AM05 run on CrVP8 (space group C2) finished: energy of formation = -0.4 eV per atom
PBEsol run on MnP-type NiSi (space group Pnma) finished: energy of formation = -0.6 eV per atom [measured: formation enthalpy = -20.6 kcal/mol (298 K)]
PBE run on CoRu3 (space group P-6m2) (remark: doubtful) finished: energy of formation = 0.2 eV per atom
SevenNet-l3i5 (machine-learned potential) run on Al3VN (space group Pm-3m) finished: energy of formation = 0.1 eV per atom
PBEsol run on Na2K2OBr2 (space group I4/mmm) finished: energy of formation = -1.5 eV per atom
PET-OMat-S (machine-learned potential) run on InZr2C MAX phase (space group P63/mmc) finished: energy of formation = -0.7 eV per atom
PBEsol run on WCdZn2O6 (space group Imm2) finished: energy of formation = -1.5 eV per atom
r²SCAN run on SnCu4Mg (space group F-43m) (remark: doubtful: it includes the strain energy of another functional's geometry) finished: energy of formation = -0.1 eV per atom
WC run on SrCaHfZrO6 (space group F-43m) (remark: doubtful: it includes the strain energy of another functional's geometry) finished: energy of formation = -3.5 eV per atom
PBEsol run on Sn4GeS3Te2 (space group R3m) (remark: doubtful: it includes the strain energy of another functional's geometry) finished: energy of formation = -0.3 eV per atom
PBE run on TiNbN2 (space group P-6m2) finished: energy of formation = -1.3 eV per atom
WC run on NbVO4 (space group Cmmm) finished: energy of formation = -2.6 eV per atom